DFT results

At the ωB97X-D3(BJ) level, the reactant complex of the gas-phase ligand exchange PtHF5 + AlH3 → PtH2F4 + AlH2F (triplet) shows a Pt-F internuclear distance for the bond broken in going from reactants to products of 2.21 Å, a Mayer bond order of the Pt–F bond broken in the reaction of 0.15, an Al-H internuclear distance for the bond broken in going from reactants to products of 1.67 Å, a Mayer bond order of the Al–H bond broken in the reaction of 0.70, a distance between the Pt and H atoms that become bonded in the reaction of 3.94 Å and a bond order (Mayer) of the Pt–H bond formed on going from reactants to products of 0.00.

According to ωB97X-D3(BJ), the product complex (PC) of the gas-phase protolysis reaction PtF6 + CH3C(O)OH → Pt(CH3C(O)O)F5 + HF (triplet multiplicity) has a Pt-F internuclear distance for the bond broken in going from reactants to products of 3.73 Å, a Mayer bond order of the Pt–F bond broken in the reaction of 0.02, a H-O internuclear distance for the bond broken in going from reactants to products of 2.77 Å, a Mayer bond order of the H–O bond broken in the reaction of 0.00, a distance between the Pt and O atoms that become bonded in the reaction of 2.03 Å and a bond order (Mayer) of the Pt–O bond formed on going from reactants to products of 0.53.